DFT results

Task: estimate the r²SCAN result for LiYbAs [P4/nmm].
Answer: volume 20.1 Å³ per atom